DFT results

optPBE-vdW predicts that WAlS4 in Cmmm has a lowest optical-branch frequency at the BZ center (negative for an imaginary mode) of -143.8 cm⁻¹.

DFT (PBEsol) gives TiWGe in P4/nmm a lowest optical-branch frequency at the BZ center (negative for an imaginary mode) of 45.01 cm⁻¹.

HSE06 hybrid DFT predicts that ZrGeO4 in Cmmm (+1.6% biaxial strain in the (010) plane, other dimensions held) has a calculated band gap E_g of 2.90 eV.

r2SCAN meta-GGA gives AlIn3N4 in P-43m (on the lattice of ScIn3N4) (remark: without LO-TO splitting) a highest-frequency Γ mode without LO–TO splitting of 578 cm⁻¹.

r2SCAN+rVV10 predicts that SrAu3Zn2 in P6/mmm has a near-Fermi-level density of states (DOS, window half-width ≈ 0.2 eV) of 0.368 states/eV per atom.

DFT (PBEsol) predicts that TlBiSe2 in R3m has a lowest optical-branch frequency at the BZ center (negative for an imaginary mode) of 43.29 cm⁻¹.

DFT-LDA gives InAl3AsSb3 in P3m1 a formation energy per atom of -0.17 eV/atom.

DFT-LDA predicts that Ca2Os2Ge2C in C2/m (remark: doubtful: it includes the strain energy of another functional's geometry) has a formation energy per atom of -0.43 eV/atom.

HSE06 hybrid DFT predicts that Ti2HfMo2 in R-3m (remark: doubtful: it includes the strain energy of another functional's geometry) has a formation energy per atom of -0.07 eV/atom.

r2SCAN+SOC predicts that BaHfP2 in R-3m has a volume of 24.5 A^3/atom.

r2SCAN meta-GGA gives palmierite-type Sr3V2O8 (-3.6% biaxial strain in the (0001) plane, other dimensions held) a lowest optical-branch frequency at the BZ center (negative for an imaginary mode) of 14.23 cm⁻¹, an average electronic part of the relative permittivity of 3.745, a n_avg (long-wavelength limit, mean over directions) of 1.935 and an extraordinary minus ordinary refractive index of 0.010.

rVV10 gives TiPt2S2Se4 in C2/m (on the lattice of HfPt2S2Se4) a lowest optical-branch frequency at the BZ center (negative for an imaginary mode) of -140.3 cm⁻¹.

evGW@r2SCAN gives Ti2PdTe3Se3 in R3 a calculated band gap E_g of 0.46 eV.

GW (G0W0 from HSE06) gives CsAsO3 in Pmmn a calculated band gap E_g of 6.26 eV.

DFT (PBEsol) gives Pb2CdS2Se in Cm (+3% biaxial strain in the (001) plane) a strain energy E_s of 10.15 meV atom⁻¹ and a mean in-plane stress σ_∥ (positive = tensile) of 2.017 GPa.

DFT-LDA predicts that In5GaP4As2 in P3m1 (remark: doubtful: it includes the strain energy of another functional's geometry) has a formation energy per atom of -0.21 eV/atom.